DFT results

At the DFT-r2SCAN level, FeGeAsO in Pmc2_1 shows a Fe-3d N(E_F) per eV per Fe atom of 0.069, a Ge-4s N(E_F) per eV per Ge atom of 0.013, a Ge-4p N(E_F) per eV per Ge atom of 0.026, an As-4s N(E_F) per eV per As atom of 0.001, an As-4p N(E_F) per eV per As atom of 0.034 and an O-2p N(E_F) per eV per O atom of 0.015.
According to DFT-r2SCAN, VRhGe in P4/nmm has a V-3d N(E_F) per eV per V atom of 0.54, a Rh-4d N(E_F) per eV per Rh atom of 0.26, a Ge-4s N(E_F) per eV per Ge atom of 0.005 and a Ge-4p N(E_F) per eV per Ge atom of 0.070.
According to DFT-r2SCAN, Zr2RhZn in P4/mmm has a Zr-4d N(E_F) per eV per Zr atom of 0.81, a Rh-4d N(E_F) per eV per Rh atom of 0.67 and a Zn-3d N(E_F) per eV per Zn atom of 0.010.
At the DFT-r2SCAN level, Mg3IrIn in P21/m shows an Ir-5d N(E_F) per eV per Ir atom of 0.42, an In-5s N(E_F) per eV per In atom of 0.081 and an In-5p N(E_F) per eV per In atom of 0.45.
At the DFT-r2SCAN level, Sc5Ga3 in P6_3/mcm shows a Sc-3d N(E_F) per eV per Sc atom of 1.21, a Ga-4s N(E_F) per eV per Ga atom of 0.011 and a Ga-4p N(E_F) per eV per Ga atom of 0.65.
At the DFT-r2SCAN level, Cu6GaSi in Pmm2 shows a Cu-3d N(E_F) per eV per Cu atom of 0.11, a Ga-4s N(E_F) per eV per Ga atom of 0.085, a Ga-4p N(E_F) per eV per Ga atom of 0.44 and a Si-3p N(E_F) per eV per Si atom of 0.40.
At the DFT-r2SCAN level, PdAuAl in P-62m shows a Pd-4d N(E_F) per eV per Pd atom of 0.10, an Au-5d N(E_F) per eV per Au atom of 0.048 and an Al-3p N(E_F) per eV per Al atom of 0.23.
According to DFT-r2SCAN, Sc2Pt4GaAl in Amm2 has a Sc-3d N(E_F) per eV per Sc atom of 0.74, a Pt-5d N(E_F) per eV per Pt atom of 0.18, a Ga-4s N(E_F) per eV per Ga atom of 0.065, a Ga-4p N(E_F) per eV per Ga atom of 0.52 and an Al-3p N(E_F) per eV per Al atom of 0.49.